Computed values

rev-vdW-DF2 run on formation of CH2CCHCCH2* and H* from adsorbed CH3CCHCCH2 on (010)-oriented ScSi with Sc/Si surface termination (Miller indices for c < a < b) (remark: this method missed its lab check) finished: activation energy from the adsorbed reactant = 1.08 eV
PBE0-D3(BJ)/SMD//B3LYP-D4 with 12 explicit outer waters run on the aqueous equilibrium [In(H3SiO4)(H2O)5]²⁺ + H3SiO4⁻ ⇌ [In(H3SiO4)2(H2O)4]⁺ + H2O, ligand, in any protonation state: silicate (remark: the same calculation in ωB97M-V/SMD missed its lab check; the method's mean absolute error on like measurements is 2.2 log units) finished: log K for binding at 25 °C = 3.4
PBE0-D3(BJ)//ωB97X-D3(BJ) run on dissociative ionization of gaseous SiFBr into SiBr + F⁺ + 2 e⁻ by electron impact (remark: not checked against measurements) finished: thermochemical threshold Eth(0 K) = 23.48 eV
PBEsol at r2SCAN's lattice run on alpha-quartz silicon dioxide, F_{O}–C_{Si} center, charge +1, C1 symmetry, local vibrational mode: the 3rd highest of 4, mostly of atoms other than the defect's C and F (remark: its lab check passed, but had no case like this; may lie within the host's longitudinal optical band) finished: harmonic frequency ω = 1220 1/cm
RPBE ΔSCF on r2SCAN+rVV10 geometries run on clean (110) surface of molybdenum, surface Mo atom (bonded to 10 Mo, and to Cl of the adsorbate; level with the adsorbate-free surface's top heavy atom; one of 6 alike) beside the adsorbed product of the step MoOCl4 → MoOCl3* + Cl*, θ = 0.89 nm⁻² (remark: its lab check passed, but had no case like this; the product may have lower forms) finished: Mo 3d5/2 core-level binding energy relative to EF (calibrated against one experimental peak) = 227.73 eV, ΔEB(Mo 3d5/2) relative to the substrate line = -0.16 eV
transition-state theory on CCSD(T)//PBE0-D3(BJ) run on gas-phase reaction SiH3(NSi2H6) + H2O → SiH2(NSi2H6)(OH) + H2, NSi2H6: disilylamido (remark: not checked against measurements; the barrier from the reactants' complex may be much higher) finished: log10 of the effective first-order rate constant in s⁻¹ for 100 Pa of coreactant at 200 °C = -13.3, log10 of the effective first-order rate constant in s⁻¹ for 100 Pa of coreactant at 300 °C = -10.6, log10 of the effective first-order rate constant in s⁻¹ for 100 Pa of coreactant at 400 °C = -8.6
LDA on r2SCAN+rVV10 geometries run on free-standing (11-20) film of 3 cation layers cut from hexagonal (P-3m1) La2O3, bare slab, Miller indices for a 3.9 × 3.9 × 6.1 Å cell (remark: not checked against measurements) finished: surface energy (mean of both faces) = 1.21 J m⁻², energy relative to the bulk hexagonal (P-3m1) phase = 1041.7 meV per cation, abs. face-to-face vacuum-level offset = 0.01 eV
PBEsol on r2SCAN geometries run on amorphous HfO2 between TaN(001) electrodes, model's 26 Ta atoms bonded to six N in the electrode in a stack (remark: atoms' shifts narrowly missed their lab check; one small model of the interface) finished: mean Ta 4f binding energy minus its electrode-interior mean in the initial-state picture = -0.09 eV, min. initial-state Ta 4f BE shift vs. the mean BE inside the electrode = -0.43 eV, max. initial-state Ta 4f BE shift vs. the mean BE inside the electrode = 0.27 eV
PBEsol (partly with r2SCAN force constants) + T-matrix and Boltzmann transport run on ZB indium(III) phosphide, Li_{In} defect, 1E20 defects/cc, defect charge -2, free-carrier scattering off (remark: the same calculation in r2SCAN missed its lab check on dopants that give free carriers; the defect's scattering is probably a little low; the change in the bonds probably reaches beyond the atoms calculated) finished: lattice thermal conductivity κL at 300 K for a boundary mean free path of 20 nm = 3.19 W/m-K, lattice thermal conductivity κL at 300 K for a boundary mean free path of 100 nm = 6.16 W/m-K, lattice thermal conductivity κL at 300 K for a boundary mean free path of 1000 nm = 11.2 W/m-K
HISS run on O vacancy with 2 added H atoms near the amorphous Al2O3/amorphous In3GaZn2O8 interface, at a depth of 2.6 Å in amorphous In3GaZn2O8 from interface 1 (remark: one site in one model; one charge is only metastable; the glass itself may hold the carrier; the passivant doesn't stay bonded at the defect; the defect moves or rebonds away from this site; includes a wider rearrangement of the stack; an unsure charge correction; the same calculation in HSE06 missed its lab check) finished: (+4/+3) charge transition level above the a-In3GaZn2O8 VBM = 3.26 eV
r2SCAN + SOC run on WAlB (tungsten aluminium boride) (space group Cmcm) (remark: not checked against measurements) finished: a-axis ρ₀λ figure of merit in the constant-mean-free-path approximation = 15.8 ×10⁻¹⁶ Ω m², ρ₀λ product along b (constant mean free path approximation) = 60.0 ×10⁻¹⁶ Ω m², ρλ along the c axis at constant λ = 27.0 ×10⁻¹⁶ Ω m², directionally averaged resistivity–mean free path product, constant-λ approximation = 25.7 ×10⁻¹⁶ Ω m²
HSE06 on r2SCAN geometries run on amorphous InGaZnO4 cooled from the melt at 3 K/ps, In atom (bonded to 6 O; 3.96 Å from the defect) at an O vacancy (charge +2; the missing O was bonded to 2 Ga and 2 Zn; nearest metals Ga at 2.1 Å, Zn at 2.2 Å, Zn at 2.3 Å, Ga at 2.3 Å and In at 3.4 Å) (remark: such values missed their lab check, which had only other elements; a learned potential made the glass; the sign means little, as η is near 1) finished: ¹¹⁵In NMR quadrupolar coupling parameter C_Q = 172 MHz
rev-vdW-DF2 run on hydroxylated α-Al2O3(0001) with a bridging OH density of 15.3 nm⁻², band of the skeletal bend at Mo bonded to five F and O (one mode per cell) at the reacting site before the step O-MoF5* + H2O → O-MoF4(OH)* + HF (earlier: MoF6 binds at O-H and loses F as HF), in-plane cell area of 1.4 nm² (remark: such values missed their lab check in r2SCAN+rVV10; less sure, as it couples to atoms that were held) finished: harmonic frequency ω = 309 1/cm
r2SCAN with HSE06 band edges run on tetragonal barium titanium oxide (space group P4mm), Ni_{Ti} defect (remark: the perfect host is probably unstable at 0 K; a further charge may be stable; this method missed its lab check) finished: highest stable charge state = 0.00 e, lowest stable net charge = -2 e
r2SCAN ΔSCF on r2SCAN+rVV10 geometries run on (2×1)-reconstructed Si0.5Ge0.5(100) with each dimer atom capped by a single H, O atom (in C2H5O; bonded to C, and to Si of the surface) of reacted MeCHO (turned into C2H5O (with H from the slab, on Si)), θ = 0.82 nm⁻² (remark: one random arrangement of the alloy; other products may be lower) finished: binding energy Eb of the oxygen 1s level with respect to the vacuum level of the surface without adsorbates (calibrated to one measured line) = 536.22 eV
RPBE//rev-vdW-DF2 run on SiH3CH3* → SiH2CH3* + H* on F-precovered, Si-terminated tetragonal MoSi2(112) (14.5 F/nm²), in-plane cell area 1.24 nm² (remark: the surface itself rearranges; the layer has a lower arrangement that the search missed; the layer rearranges into a higher form than its reference, and a lower one may exist; may include a further rebuilding of the surface) finished: reverse Ea relative to isolated adsorbed products = 0.74 eV
one-shot HSE06 on r2SCAN+rVV10 orbitals and geometries run on t-ZrO2 (112) slab in vacuum (P42/nmc, 8 cation layers), 4 adsorbed H2O per face per 37 Å² surface unit cell, indices based on a 3.6 × 3.6 × 5.2 Å unit cell (remark: not checked against measurements; it may have no barrier to the lower form; sensitive to the arrangement of H; only metastable) finished: change in ionization potential relative to the bare film (from the bulk VBM, averaged over both surfaces) = 0.10 eV
optB88-vdW//rev-vdW-DF2 run on SiF2(CH3)2(a) → SiF(CH3)2(a) + F(a) on the W(110) facet (remark: not checked against measurements) finished: ΔrE for separately adsorbed species = -0.36 eV
PBE0-D3(BJ) run on gas-phase reaction CH3F → CH3 + F finished: length of the C-F bond to the dissociating ligand before dissociation = 1.378 angstrom, total Mayer-Wiberg bond order to the leaving ligand = 0.88, relaxed force constant of the bond that breaks = 531 N/m, Bader charge of the leaving ligand in the reactant = -0.67 e, ΔE_elec for dissociation into unrelaxed fragments = 498 kJ/mol
LAK on r2SCAN geometries run on amorphous In-Ga-O with In:Ga = 1:2, Ga atom (bonded to 6 O; 2.51 Å from the defect) at interstitial H (charge +1; as a hydroxyl; nearest metals Ga at 2.5 Å, Ga at 2.5 Å, Ga at 2.7 Å, Ga at 3.3 Å and Ga at 3.5 Å) (remark: such values missed their lab check; a learned potential made the glass) finished: ⁷¹Ga C_Q = 7.9 MHz
optB88-vdW//rev-vdW-DF2 run on reaction Ir(Me-amd)(CO)* → Ir(Me-amd)* + CO* on Si-terminated IrSi(011) (axes b < a < c), Me-amd: N,N'-dimethylacetamidinate (remark: this method puts whole depositions too far uphill) finished: ΔrE for separately adsorbed species = 0.58 eV
transition-state theory with Eckart tunneling on PW6B95-D3(BJ)//ωB97X-D3(BJ) run on the gas-phase protolysis SiF4 + CH3OH → SiF3OCH3 + HF (remark: the same calculation in ωB97M-V missed its lab check on rates) finished: decadic logarithm of the reaction rate constant in cm³ per molecule per second at 100 °C in the high-pressure limit = -24.4, decadic logarithm of the reaction rate constant in cm³ per molecule per second at 200 °C in the high-pressure limit = -22.1, decadic logarithm of the reaction rate constant in cm³ per molecule per second at 300 °C in the high-pressure limit = -20.6, decadic logarithm of the reaction rate constant in cm³ per molecule per second at 400 °C in the high-pressure limit = -19.5
HSE06-D3//r2SCAN+rVV10 run on AlMe2Cl adsorbed on fluorinated β-Ga2O3(010), with 2.9 terminal F and 8.7 bridging F per nm², coverage 0.73 per nm², intact (remark: not checked against measurements; the surface is metastable, as it has a lower form; at best metastable, as a reacted form is lower in r2SCAN+rVV10) finished: Ead with ½ E([AlMe2Cl]2) as the gas-phase reference = -1.60 eV
r2SCAN + T-matrix and Boltzmann transport run on zinc-blende carborundum, Er_{Si} defect, q = -1, without phonon-carrier scattering (remark: this method missed its lab check on dopants that give free carriers; the defect's scattering is probably a little low) finished: defect concentration for a 10% reduction in lattice thermal conductivity at 300 K = 1.9e+18 per cm³, defect concentration for a 50% reduction in lattice thermal conductivity at 300 K = 3.8e+19 per cm³